DFT results

* Pt(111) with one fcc-bound O atom per four top-layer Pt atoms (2×2 periodicity), surface Pt atom (bonded to 12 Pt; 3.5 Å below the surface's top heavy atom; one of 16 alike): RPBE ΔSCF on r2SCAN+rVV10 geometries core-level Pt 4f7/2 binding energy (from the Fermi level, calibrated to one measured line) 70.99 eV, core-level Pt 4f7/2 binding-energy shift (relative to the substrate's own line) -0.07 eV
* Mo(110) (clean surface), Pt atom (bonded to 3 C, and to 3 Mo of the surface) of intact adsorbed Pt(MeCp)Me3, at a coverage of 0.89/nm²: PBEsol ΔSCF on r2SCAN+rVV10 geometries (remark: its lab check passed, but had no case like this; partly dissociated, with a bond stretched by over 18%; its calibration, in a metal, may not carry over; less sure for a transition metal in a compound) core-level Pt 4f7/2 binding energy (from the Fermi level, calibrated to one measured line) 72.27 eV